Computed values

A neutral Ti-on-Mo antisite in TiMoN2 in P-3m1 (under +0.5% of biaxial strain in the (0001) plane, 36-atom cell, from the pure elements) was studied in MACE-MPA-0 (machine-learned potential), where its ΔEf equals -2.4 eV.
A neutral P vacancy in zinc-blende GaP in F-43m (32-atom cell, P-rich) was studied in PET-OMat-S (machine-learned potential), where its ΔEf equals 3.2 eV.
The neutral point defect V(Ga) (next to 3 P and 1 Sb) in ordered GaP0.5Sb0.5 in P3m1 (pure-element reservoirs, 36-atom supercell) was studied in PBEsol, where its ΔEf equals 2.1 eV.
The neutral point defect Si(i) in ordered Sn0.1Si0.4Ge0.5 in I-4m2 (pure-element reservoirs, 30-atom supercell) was studied in r²SCAN+rVV10, where its ΔEf equals 4.2 eV.
Within PBE, the neutral point defect V(Al) in Zr5Al2C3 in C2/m (pure-element reservoirs, 30-atom supercell) (remark: doubtful: it includes the strain energy of another functional's geometry) is found to have a ΔEf of 2.6 eV.
The neutral point defect V(Ge) (next to 1 Si and 3 Sn) in ordered Sn0.25Si0.25Ge0.5 in R3m (pure-element reservoirs, 28-atom supercell) was studied in PBE, where its ΔEf equals 1.3 eV.
Within PBEsol, the neutral point defect Co(Si) in fluorite-type CoSi2 (Co-rich environment, 24 atoms per supercell) is found to have a ΔEf of 0.4 eV.
Within r²SCAN+rVV10, a neutral Mn vacancy in L12 MnPt3 in Pm-3m (32-atom cell, Mn-rich) (remark: doubtful: it includes the strain energy of another functional's geometry) is found to have a ΔEf of 3.3 eV.
A neutral P interstitial in Na2PS3 in C2/m (36-atom cell, from the pure elements) was studied in PET-OMat-S (machine-learned potential), where its ΔEf equals 3.3 eV.
Within PET-OMat-S (machine-learned potential), the neutral point defect V(S) (next to 2 Mo and 1 Re) in MoReS2Te2 in Imm2 (pure-element reservoirs, 24-atom supercell) is found to have a ΔEf of 3.8 eV.
Within PBEsol, the neutral point defect O(i) in BaPbTi2O6 in Pmm2 (pure-element reservoirs, 30-atom supercell) is found to have a ΔEf of 1.4 eV.
The neutral point defect V(Ta) (next to 4 Ge, 2 Si and 6 Ta) in ordered TaSi0.5Ge0.5 in Pmm2 (pure-element reservoirs, 32-atom supercell) was studied in r²SCAN, where its ΔEf equals 2.3 eV.
Within MACE-MPA-0 (machine-learned potential), the neutral point defect V(O) in PbSb2O6-type SrSb2O6 (pure-element reservoirs, 27-atom supercell) is found to have a ΔEf of 4.3 eV.
The neutral point defect Au(Cu) in L12 AuCu3 in Pm-3m (Cu-rich environment, 32 atoms per supercell) was studied in MACE-MPA-0 (machine-learned potential), where its ΔEf equals 0.3 eV.
Within r²SCAN+rVV10, the neutral point defect Sn(S) (next to 2 Ge and 1 Si) in ordered Sn0.25Si0.25Ge0.5SSe in Pm (pure-element reservoirs, 24-atom supercell) (remark: doubtful: it includes the strain energy of another functional's geometry) is found to have a ΔEf of 0.8 eV.
The neutral point defect Si(Ge) (site 2 of 3) in ordered Si1.5Ge1.5N4 in Pm (pure-element reservoirs, 28-atom supercell) was studied in PET-OMat-S (machine-learned potential), where its ΔEf equals -2.5 eV.
A neutral Nb-on-Y antisite (site 1 of 2) in Y2TaNbO8 in C2 (24-atom cell, from the pure elements) was studied in PBE (remark: doubtful: it includes the strain energy of another functional's geometry), where its ΔEf equals 5.3 eV.
The neutral point defect H(i) in In2GaTe3 in P-3m1 (pure-element reservoirs, 24-atom supercell) was studied in SevenNet-0 (machine-learned potential), where its ΔEf equals 0.5 eV.
The neutral point defect Cl(Br) in ordered LiCl0.75Br0.25 in R-3m (pure-element reservoirs, 32-atom supercell) was studied in PBE+D3 (remark: doubtful: it includes the strain energy of another functional's geometry), where its ΔEf equals -0.4 eV.
Within MACE-MPA-0 (machine-learned potential), the neutral point defect V(Li) in ordered Na0.5Li0.5Ta0.5Nb0.5O3 in R3 (pure-element reservoirs, 40-atom supercell) is found to have a ΔEf of 3.7 eV.
A neutral Mo vacancy in MoAl5 in R-3c (48-atom cell, Al-rich) was studied in r²SCAN, where its ΔEf equals 1.6 eV.
Within PET-MAD-S 1.6 (machine-learned potential), the neutral point defect S(W) in TaWS4 in P-3m1 (pure-element reservoirs, 36-atom supercell) (remark: doubtful: it includes the strain energy of another functional's geometry) is found to have a ΔEf of 6.2 eV.
The neutral point defect Si(i) in ordered Ge0.5Si4.5C2 in Cm (pure-element reservoirs, 42-atom supercell) was studied in LDA (remark: doubtful: it includes the strain energy of another functional's geometry), where its ΔEf equals 3.4 eV.
The neutral point defect Sb(Ga) (site 3 of 4) in ordered Ga0.8Al0.2Sb in Cm (pure-element reservoirs, 30-atom supercell) was studied in r²SCAN (remark: doubtful: it includes the strain energy of another functional's geometry), where its ΔEf equals 1.8 eV.